Si(100)-(2×1), with one H on each dimer atom, O atom (in C3H9HfO3; bonded to C and Hf; one of 3 alike) of the adsorbed product of the step Si-H* + Hf(OMe)4 → Si-Hf(OMe)3* + MeOH, coverage 0.85 per nm²
functional: r2SCAN+rVV10
remark: the product may have lower forms
interatomic distance between bonded O and C atoms: 1.40 Å
interatomic distance between bonded O and Hf atoms: 1.90 Å
height relative to the topmost heavy atom of the surface before adsorption: 3.5 Å

oxygen interstitial (O_i) in amorphous InGaZnO4, at a site where it rests at charge 0 as a peroxide ion, with O bonded to In at 2.12 Å, In at 2.16 Å, and O bonded to In at 2.11 Å
functional: DD-PBE0
remark: a learned potential made the glass; not checked against measurements, and a related check on crystals missed; one site in one model
E_c − ε(2-/0): 1.49 eV
ε(2-/0) − E_v: 2.02 eV

beta-Si3N4 (0001) with 6.0 OH and 6.0 NH groups per nm², reaction O-H* + Ru(PhEt)(Et-chd) → O-Ru(Et-chd)(PhEt·H)* (Ru(PhEt)(Et-chd) = (1-ethyl-1,4-cyclohexadiene)(ethylbenzene)ruthenium), simulation cell cross-section 1.50 nm²
functional: r2SCAN+rVV10
remark: this method missed its lab check on barriers; a lower path may exist; the slab has a lower form
activation energy E_a referenced to the adsorbed state: 1.42 eV
ΔE_TS (vs. separated reactants): 0.51 eV

α-cristobalite SiO2(101) with single silanols (one OH per surface Si) at 4.9 per nm², reaction O-SiH2(NEt2)* → O-SiH3* + EtN=CHMe (β-hydride elimination; following O-H* + SiH2(NEt2)2 → O-SiH2(NEt2)* + HNEt2; the grafted Si is bonded to one O of the surface), periodic surface cell, 1.63 nm²
functional: r2SCAN+rVV10
product-state bond length of the newly formed Si–H bond: 1.48 Å

amorphous In-Ga-Zn oxide (In:Ga:Zn = 4:2:3), Ga atom (bonded to 5 O; 3.45 Å from the defect) at an O vacancy holding two H (charge +2; as one H on metal and a hydroxyl; the missing O was bonded to 3 In; nearest metals In at 2.0 Å, In at 2.2 Å, In at 2.2 Å, Ga at 3.0 Å and Zn at 3.1 Å)
functional: DFT-r2SCAN
remark: such values missed their lab check; a learned potential made the glass
⁷¹Ga NMR quadrupolar coupling parameter C_Q: -8.6 MHz
quadrupolar asymmetry parameter η_Q: 0.74

amorphous GaZnO_x (Ga/Zn = 5/1), Ga atom (bonded to 4 O; 3.94 Å from the defect) at interstitial H (charge -1; as H on metal; nearest metals Zn at 1.7 Å, Ga at 1.7 Å, Zn at 3.1 Å, Ga at 3.2 Å and Zn at 3.2 Å)
functional: HSE06 on r2SCAN geometries
remark: such values missed their lab check; a learned potential made the glass; usually not the lowest form at this charge; includes a lasting rearrangement of the glass
⁷¹Ga NMR quadrupolar coupling parameter C_Q: 16.4 MHz

wurtzite-structured AlN(0001) thin film with boron-terminated ZrB2(0001) top and bottom electrodes shorted together, single-domain film of 8 cation layers, abrupt interfaces, AlB2-type ZrB2 coherently strained to the film
functional: r2SCAN+rVV10
remark: not checked against measurements
algebraically smaller principal strain of the electrode made commensurate with the film (compression negative): -2.0 %
principal strain ε_max of the electrode constrained to the film lattice (negative if compressive): -2.0 %

CNH2* -> NH2* + C* at the Si-terminated tetragonal MoSi2 (112) surface
functional: harmonic transition-state theory on RPBE//rev-vdW-DF2
remark: the surface itself rearranges
lg(k_rev/s⁻¹) at 300 °C, site-normalised, unit coverages: -0.9

Cu at the grain boundary of a Σ5 (001) twist bicrystal of fcc Rh, solute in place of Rh, solute density per area 1.38 nm⁻²
functional: LAK + Landauer transport
remark: the same calculation in r2SCAN missed its lab check on pure metals' clean boundaries; may not be converged
solute contribution to the specific grain boundary resistance: 0.023 fΩ m²
ASR (area-specific resistance): 0.398 fΩ m²
average electron reflection coefficient: 48.9 %
specific Landauer conductance (per unit area): 1.227 ×10¹⁵ S/m²

reaction Ru(PhEt)(chd)* → Ru(cyclo[CH2CHCHCHCHCH])(PhEt)* + H* on Ru(0001) precovered with 5.0 O per nm², 1.59 nm² cell, PhEt: ethylbenzene, chd: 1,3-cyclohexadiene
functional: harmonic transition-state theory on r2SCAN+rVV10//rev-vdW-DF2
remark: the same calculation in rev-vdW-DF2 missed its lab check on clean surfaces' barriers; may be too fast, as any rise to the separated fragments isn't counted
log10 of the rate constant of the forward reaction in s⁻¹ at 200 °C: -2.4
log10 of the rate constant of the forward reaction in s⁻¹ at 300 °C: 0.3
log10 of the rate constant of the forward reaction in s⁻¹ at 400 °C: 2.2

an adatom of O on free-standing monolayer 1T-ZrS2
functional: rev-vdW-DF2
remark: the same atoms are lower as another defect; such values missed their lab check
ε(2-/0) − E_v: 1.40 eV
E_c − ε(2-/0): -0.27 eV
ε(0/-2) − E_vac: -5.19 eV

Re3N (P-6m2)
functional: PBEsol + Boltzmann transport
remark: the same calculation in r2SCAN missed its lab check
electron-phonon resistivity at 673 K along [100]: 39.4 μΩ·cm
electrical resistivity due to phonon scattering at 673 K, current along c: 24.8 μΩ·cm
directionally averaged electron-phonon resistivity at 673 K: 32.9 μΩ·cm